DFT results

Q: What does PBEsol give for monoclinic trinickel tetraselenide?
A: The average DOS within approximately ±0.2 eV of the Fermi level is 0.543 states/eV per atom.

Q: What does PBEsol give for a cobalt(001) slab (Fm-3m) (5.2 Å thick film)?
A: The average DOS within approximately ±0.2 eV of the Fermi level is 1.493 states/eV per atom, the electron spin polarization in an energy window around EF is -79.92 % and the largest local magnetic moment (spin contribution) is 1.896 μB.

Task: estimate the PBEsol result for a CoNiSi₂(010) slab (Pmc2₁) (17.2 Å thick film).
Answer: average DOS within approximately ±0.2 eV of the Fermi level 0.416 states/eV per atom

Task: estimate the PBEsol result for the (100) surface of D023 ZrAl3 (I4/mmm) (10.0 Å film).
Answer: average DOS within approximately ±0.2 eV of the Fermi level 0.424 states/eV per atom

Q: What does PBE give for alpha′-Ag3In (Pm-3m) (remark: doubtful)?
A: The average DOS within approximately ±0.2 eV of the Fermi level is 0.316 states/eV per atom.

Q: What does PBE give for a B19 MoPt(100) slab (4.5 Å thick film)?
A: The average DOS within approximately ±0.2 eV of the Fermi level is 1.264 states/eV per atom.

Q: What does RPBE give for a B₂FeNi(100) slab (Pmn2₁) (6.1 Å thick film) (remark: doubtful)?
A: The average DOS within approximately ±0.2 eV of the Fermi level is 0.528 states/eV per atom.

Q: What does PBEsol give for the (100) surface of Ti2SiGe (Pmn21) (3.7 Å film)?
A: The average DOS within approximately ±0.2 eV of the Fermi level is 0.943 states/eV per atom.